Computed values

When LiNiBr4 [I-4] is calculated with SCAN+rVV10 (remark: not the ground state; doubtful: it relaxed to a cell whose proportions differ from the given one's by over 8%), the formation energy is -0.96 eV per atom. When TiAgAl2 [P4/mmm] is calculated with DFT (LDA), the formation energy is -0.30 eV per atom. We ran DFT (r2SCAN) on TaW2CN2 [Cm] and found that its formation energy is -0.62 eV per atom. When In2Al2PSb2As [Pmm2] is calculated with DFT (r2SCAN), the formation energy is -0.34 eV per atom. When Rb3NbSe4 [I-43m] is calculated with DFT-PBEsol, the formation energy is -1.05 eV per atom. We ran r2SCAN+rVV10 on LiRhNiIn [F-43m] and found that its formation energy is -0.24 eV per atom. When Cd2GeSiP4 [I-4] is calculated with WC (remark: doubtful: it includes the strain energy of another functional's geometry), the formation energy is -0.15 eV per atom. When CuAgZnIn [F-43m] is calculated with DFT (r2SCAN), the formation energy is 0.06 eV per atom. When Li2TlBiO4 [I-42m] is calculated with DFT-PBEsol, the formation energy is -1.31 eV per atom. When Mg3Zn2S3Se2 [R3m] is calculated with DFT (LDA), the formation energy is -1.13 eV per atom. When RbH2PO3S [Cm] is calculated with hybrid DFT (HSE06), the formation energy is -1.62 eV per atom. When Fe2P-type Pt2Ge [P-62m] is calculated with hybrid DFT (HSE06), the formation energy is -0.54 eV per atom.